First-principles data

When rock-salt AgCl (Fm-3m) (-3% biaxial strain in the (111) plane) is calculated with GW (G0W0@PBE), the computed band gap is 2.30 eV. As measured, unstrained AgCl (Fm-3m) has a band gap of 3.2 eV (298 K).
We ran DFT (PBE) on Hf5FeBi3 (P63/mcm) and found that its energy of formation is -0.13 eV/atom.